Computed values

With HISS, we obtain for the Zr_Si–Li_i center in alpha-quartz SiO2 (P3221, no. 154) (total spin moment of 0 μB in the +1 charge state and 1 μB in the 0 charge state) (remark: this method missed its lab check) a (+/0) level relative to the valence band maximum of 6.80 eV and a (+/0) level's depth below the conduction band minimum of 2.18 eV.

Calculations on a surface Hf atom (bonded to 5 O and 2 F, and to F of the adsorbate; 1.4 Å below the adsorbate-free surface's top heavy atom) beside intact adsorbed BF3 on fluorine-terminated m-HfO2(001) with a bridging F density of 7.6 nm⁻² (at a coverage of 0.95/nm²) with r²SCAN on r²SCAN+rVV10 geometries (remark: one of several forms of this termination; the surface is metastable, as it has a lower form) yield a Bader effective charge of hafnium in the ground state of 2.72 e and a Bader charge of Hf with the core hole (hole charge included) of 2.88 e.

With harmonic transition-state theory on rev-vdW-DF2, we obtain for the reaction Ru(Me-amd)2(CO)2* + O* → Ru(Me-amd)(CO)2* + CH3NC(CH3)(O)NCH3* on Ru(0001) (Me-amd: N,N'-dimethylacetamidinate) (remark: this method missed its lab check on barriers; the saddle is only one stage's, and another may be higher; the barrier may be far too high, as the path may not begin at the reactant's lowest pose; DFT didn't follow the whole path) a log10 of the forward rate coefficient in s⁻¹ per surface site at 200 °C, for unit coverages of the reactants of -12.0, a log10 of the forward rate coefficient in s⁻¹ per surface site at 300 °C, for unit coverages of the reactants of -7.7 and a log10 of the forward rate coefficient in s⁻¹ per surface site at 400 °C, for unit coverages of the reactants of -4.6.

With rev-vdW-DF2, we obtain for the band of the symmetric C-H stretch of CH3 bonded to N (5 modes per cell) at the reacting site after the step HfCp(NMe2)3 → Hf(C5H5)(NMe2)2* + NMe2* on pristine Si(100) in the p(2×2) asymmetric-dimer structure (supercell cross-section 1.2 nm²) (remark: the product may have lower forms) an average length of the stretching bonds of 1.108 Å.

Calculations on H2* → 2 H* on I-precovered Ir(111) (5.8 I/nm²) (cell cross-section 1.03 nm^2) with rev-vdW-DF2 (remark: this method missed its lab check on clean surfaces' barriers; an adsorbed state may be short-lived; only a state on top of the layer, and a chemisorbed one may have been missed; no saddle, as the path falls straight to the products; the top lies below the separated reactants or products) yield an activation energy along the proposed path, from the adsorbed reactant of -0.04 eV.

With HSE06 ΔSCF on r²SCAN+rVV10 geometries, we obtain for a C atom (bonded to 3 H and C) of intact adsorbed EtNH2 on OH-terminated amorphous Al2O3 (7.2 OH nm⁻²) (at a coverage of 0.90/nm²) (remark: not checked against measurements; one small patch, and a learned potential made the glass; the surface is metastable, as it has a lower form) a core-level C 1s binding-energy shift (relative to C bonded to 3 H and C in gaseous EtNH2) of 0.48 eV.

With HSE06 ΔSCF on r²SCAN geometries, we obtain for the Be_Ga–Ge_Ga center in β-Ga2O3 (C2/m, no. 12) (charge 0, on the Ga site with 4 O at 1.84 to 1.87 Å, atom: Be with 4 O at 1.64 to 1.78 Å, part of the defect) (remark: such values missed their lab check, which had only other elements) a Be 1s XPS chemical shift vs. Be on the Ga site (q = -1) of 0.58 eV.

Calculations on an ordered monolayer of the phosphonic acid C11H26NO3P (R-PO(OH)2 → RPO3H* + ½ H2, R = 11-aminoundecyl) on bare Pt(111) (5 molecules per nm², 1 per cell) with rev-vdW-DF2 (remark: this kind of calculation missed its lab check; such tilts were far too large; includes a rearrangement of the surface) yield a θ_tilt of the chains (vs surface normal) of 33 deg.

Calculations on SiClF2* dissociation to SiF2* + Cl* over Si-terminated HfSi(210) (lattice constants b < c < a) with harmonic transition-state theory on RPBE//rev-vdW-DF2 yield a log10 k_fwd (s⁻¹) at 200 °C of 12.2, a log10 k_fwd (s⁻¹) at 300 °C of 12.3, a log10 k_fwd (s⁻¹) at 400 °C of 12.4 and a log10 of the site-normalized backward rate constant in s⁻¹ at unit coverages, 300 °C of 10.5.